compound; space group; system; method; remark; result
intermetallic CoAg; P4/mmm; same cell size and shape as CoPt; PBEsol; -; "density of states within about 0.2 eV of the Fermi energy 1.119 states/eV per atom; degree of spin polarisation around E_F -74.62 %; maximum site-projected spin moment 1.663 Bohr magnetons"
ω-Ta; -; -; PW91; -; "density of states within about 0.2 eV of the Fermi energy 1.042 states/eV per atom; average Fermi velocity 4.693 10⁵ m/s; elastic stiffness c11 299.2 GPa; elastic stiffness c12 178.4 GPa; elastic stiffness c13 89.09 GPa; elastic stiffness c33 451.7 GPa"
ScTe (scandium telluride); Fm-3m; -; r2SCAN+SOC; -; "density of states within about 0.2 eV of the Fermi energy 0.751 states/eV per atom; average Fermi velocity 5.599 10⁵ m/s"
CeB3C3; R3m; -; PBE; doubtful; "density of states within about 0.2 eV of the Fermi energy 0.517 states/eV per atom; maximum site-projected spin moment 0.000 Bohr magnetons"
SiC; P-6m2; -; WC; -; "density of states within about 0.2 eV of the Fermi energy 0.277 states/eV per atom; average Fermi velocity 10.91 10⁵ m/s"
Pb2CGe; P-4m2; -; PBE; -; "density of states within about 0.2 eV of the Fermi energy 0.325 states/eV per atom; average Fermi velocity 4.381 10⁵ m/s"
WSnS2Se2; P3m1; -; LDA; -; density of states within about 0.2 eV of the Fermi energy 0.294 states/eV per atom
MoMnO4; Cmmm; -; PBE; -; "density of states within about 0.2 eV of the Fermi energy 0.610 states/eV per atom; degree of spin polarisation around E_F -13.22 %; maximum site-projected spin moment 2.756 Bohr magnetons"